r2SCAN predicts that the (100) surface of MnCo5Al6 intermetallic in Cmmm, no. 65 has a vacuum work function of 4.8 eV.
r2SCAN gives the (110) surface of FeRhAl2 in P4/mmm a vacuum work function of 4.7 eV.
r2SCAN gives the (102) surface of Y2CrNiSi4 in Pmmn a vacuum work function of 3.4 eV.
r2SCAN predicts that the (001) surface of zirconium ruthenium oxide Zr3RuO in Cmcm, no. 63 has a vacuum work function of 3.3 eV.
r²SCAN+rVV10 predicts that the (60-1) surface of Li5Cd2In2Bi5 intermetallic in C2/m, no. 12 has a vacuum work function of 4.0 eV.
r²SCAN+rVV10 gives a (103)-oriented ordered Cd0.5Zn0.5BAs2 surface in I-42m, no. 121 a vacuum work function of 4.7 eV.
r2SCAN gives the (10-10) surface of sodium titanium selenide NaTi2Se3 in P63/mmc, no. 194 a vacuum work function of 4.1 eV.
r2SCAN predicts that the (110) surface of Heusler TiMnCo2 in Fm-3m has a vacuum work function of 4.7 eV.